Compound & Space group & Functional & Remark & Energy of mixing ΔE_mix (reference states: YVO₄ and YNbO₄, both in space group I41/amd) [meV per atom] \\
\hline
Y₂NbVO₈ & I-4m2 & LAK & doubtful: it includes the strain energy of another functional's geometry & 1.847 \\